Computed values

With TASK, we obtain for interstitial H near the interface of Al2O3 on cation-terminated In0.5Ga0.5As(001) (7.3 Å into the In0.5Ga0.5As from interface 1, the upper cation-terminated (001) face of In0.5Ga0.5As against Al2O3, bonded to 1 As at charge +1, bonded to 1 Ga at charge -1) (remark: one site in one model; shallow levels aren't counted) a stable charge state q at E$_{F}$ = E$_{V}$ (In$_{0.5}$Ga$_{0.5}$As) of 1 e and a charge state with the lowest formation energy for E$_{F}$ at the CBM of In$_{0.5}$Ga$_{0.5}$As of -1 e.